formula, space group, functional, crystal density [g/cc], mean nearest-neighbour (NN) spacing [Å], a-axis length [Å], unit cell dimension b [Å], lattice parameter c [Å], angle between the a and c axes of the conventional cell [degrees]
Pt2Ni2Ge3Si, Pm, DFT-r2SCAN, 10.73, 2.381, 5.402, 3.572, 6.043, 90.07